Computed values

| crystal | experiment | theory | heat of formation [eV/atom] |
|---|---|---|---|
| wolframite-type MgMoO4 | MgMoO4 (C2/m): formation enthalpy -335.5 kcal/mol (298 K) | r²SCAN | -2.54 |